| Crystal | Functional | Remark | Result |
|---|---|---|---|
| single W adatom on Nb_1ML/W(110) (pseudomorphic) | DFT (PBEsol) | not checked against measurements; functionals disagree on its spin; the added element's arrangement is assumed | activation energy for adatom hopping along the easiest direction 0.464 eV |
| single H adatom on the Al(111) surface | DFT (PBEsol) | the same calculation in r2SCAN+rVV10 missed its lab check on barriers | activation energy for adatom hopping along the easiest direction 0.160 eV |
| a single Ru adatom on Ru(10-10) | DFT (PBEsol) | the same calculation in r2SCAN+rVV10 missed its lab check on barriers; functionals disagree on its spin | activation energy for adatom hopping along the easiest direction 0.540 eV; adatom migration barrier for hopping in the second most favourable direction 1.302 eV; surface exchange barrier 1.905 eV |
| single Ru adatom on Cu(111) with Co in a quarter of its top layer | DFT (PBEsol) | not checked against measurements; a lower site may have been missed; a lower route may have been missed; the added element's arrangement is assumed | activation energy for adatom hopping along the easiest direction 0.938 eV |
| single Cu adatom on Co(0001) with Pt in a quarter of its top layer | RPBE | not checked against measurements; the added element's arrangement is assumed | activation energy for adatom hopping along the easiest direction 0.136 eV |
| adsorbed Cu monomer on a pseudomorphic Nb double layer on Ta(110) | DFT (PBEsol) | not checked against measurements; the added element's arrangement is assumed | activation energy for adatom hopping along the easiest direction 0.283 eV |
| single Cu adatom on the Mo(110) surface | DFT (PBEsol) | the same calculation in r2SCAN+rVV10 missed its lab check on barriers | activation energy for adatom hopping along the easiest direction 0.268 eV |
| adsorbed Cu monomer on a pseudomorphic Rh double layer on Ir(111) | DFT (PBEsol) | not checked against measurements; the added element's arrangement is assumed | activation energy for adatom hopping along the easiest direction 0.120 eV |
| a single Ir adatom on bare TiN(100) | r²SCAN+rVV10 | this method missed its lab check on barriers | activation energy for adatom hopping along the easiest direction 0.582 eV |
| W/Cl/Si(100)-(2×1) (single W adatom, one Cl per dimer atom) | rev-vdW-DF2 | the same calculation in r2SCAN+rVV10 missed its lab check on barriers; the adatom is metastable, as it's lower once it enters or rearranges the surface; it may sink or react before it hops; it lies within the top layers, so is no ordinary adatom | activation energy for adatom hopping along the easiest direction 1.195 eV |